Computed values

In experiments on MnPO4 (Pnma), the refractive index is 1.92 (purpurite, single crystal, at 589 nm, greatest principal value) and the size of the birefringence is 0.07 (purpurite, at 589 nm). Within HSE06 hybrid DFT, purpurite (MnPO4) is found to have an electronic dielectric constant of 3.52, a RI of 1.88, a birefringence of 0.149, a sub-gap reflectivity R of 0.093 and an electronic polarisability of 7.54 Å³ per formula unit.

BaYCuTe3 (Cmcm) was studied in r²SCAN and r²SCAN+rVV10, where its electronic dielectric constant equals 8.12, its ionic dielectric constant equals 7.37, its RI equals 2.85, its birefringence equals 0.190, its sub-gap reflectivity R equals 0.231 and its electronic polarisability equals 31.1 Å³ per formula unit.

Within HSE06 hybrid DFT, K2SnSe3 (P-1) is found to have an electronic dielectric constant of 4.20, a RI of 2.05, a birefringence of 0.141, a sub-gap reflectivity R of 0.119 and an electronic polarisability of 24.0 Å³ per formula unit.

Sr2CrZrO6 (I4/m) was studied in r²SCAN+U and HSE06, where its electronic dielectric constant equals 4.96, its ionic dielectric constant equals 43.5, its RI equals 2.23, its birefringence equals 0.122, its sub-gap reflectivity R equals 0.145 and its electronic polarisability equals 17.0 Å³ per formula unit.

Li2CuSb (F-43m) was studied in HSE06 hybrid DFT, where its electronic dielectric constant equals 13.3, its RI equals 3.64, its birefringence equals 0.000, its sub-gap reflectivity R equals 0.324 and its electronic polarisability equals 12.0 Å³ per formula unit.

Experiment gives Cr2O3 (R-3c) an electronic permittivity of 6.5 (square of refractive index) and a refractive index of 2.5 (eskolaite, approximate value). corundum-type Cr2O3 was studied in HSE06 hybrid DFT, where its electronic dielectric constant equals 5.23, its RI equals 2.29, its birefringence equals 0.042, its sub-gap reflectivity R equals 0.153 and its electronic polarisability equals 6.78 Å³ per formula unit.

Within r2SCAN meta-GGA, InNb2F11 (Ibam) (remark: has imaginary modes) is found to have an electronic dielectric constant of 2.53, a RI of 1.59, a birefringence of 0.059, a sub-gap reflectivity R of 0.052, an electronic polarisability of 20.4 Å³ per formula unit and a max. polar LO freq. of 709 1/cm.

Within r2SCAN meta-GGA, TlAl(SO4)2 (P-3m1) (remark: has imaginary modes) is found to have an electronic dielectric constant of 2.57, a RI of 1.60, a birefringence of 0.005, a sub-gap reflectivity R of 0.054, an electronic polarisability of 14.2 Å³ per formula unit and a max. polar LO freq. of 1293 1/cm.

ScAlV2O6 (P1) was studied in HSE06 hybrid DFT, where its electronic dielectric constant equals 4.50, its RI equals 2.12, its birefringence equals 0.068, its sub-gap reflectivity R equals 0.129 and its electronic polarisability equals 13.0 Å³ per formula unit.

Within HSE06 hybrid DFT, Sr3AsN (Imma) is found to have an electronic dielectric constant of 6.90, a RI of 2.63, a birefringence of 0.017, a sub-gap reflectivity R of 0.201 and an electronic polarisability of 20.6 Å³ per formula unit.

Within HSE06 hybrid DFT, CaCoSi2O6 (C2/c) is found to have an electronic dielectric constant of 3.01, a RI of 1.73, a birefringence of 0.033, a sub-gap reflectivity R of 0.072 and an electronic polarisability of 10.6 Å³ per formula unit.

Nd2AlO3N (I4mm) was studied in HSE06 hybrid DFT, where its electronic dielectric constant equals 5.11, its RI equals 2.26, its birefringence equals 0.022, its sub-gap reflectivity R equals 0.149 and its electronic polarisability equals 11.9 Å³ per formula unit.

Within HSE06 hybrid DFT, α-SrCr2O4 is found to have an electronic dielectric constant of 3.94, a RI of 1.98, a birefringence of 0.190, a sub-gap reflectivity R of 0.109 and an electronic polarisability of 10.4 Å³ per formula unit.

Li2SrNb2O7 (I4/mmm) was studied in r2SCAN meta-GGA (remark: has imaginary modes), where its electronic dielectric constant equals 4.73, its RI equals 2.17, its birefringence equals 0.122, its sub-gap reflectivity R equals 0.137, its electronic polarisability equals 18.7 Å³ per formula unit and its max. polar LO freq. equals 837 1/cm.

Cs4Bi2CdCl12 (R-3m) was studied in HSE06 hybrid DFT, where its electronic dielectric constant equals 3.16, its RI equals 1.78, its birefringence equals 0.002, its sub-gap reflectivity R equals 0.078 and its electronic polarisability equals 60.5 Å³ per formula unit.

FeInAlF6 (C2) was studied in HSE06 hybrid DFT, where its electronic dielectric constant equals 2.35, its RI equals 1.53, its birefringence equals 0.005, its sub-gap reflectivity R equals 0.044 and its electronic polarisability equals 10.5 Å³ per formula unit.